DFT results

With r2SCAN+rVV10, we obtain for TbPrNBr3 [C2/m] a Tb–N nearest-neighbor distance of 2.24 Å, a Pr–N nearest-neighbor distance of 2.43 Å, a Tb–Br nearest-neighbor distance of 2.92 Å and a Pr–Br nearest-neighbor distance of 3.01 Å.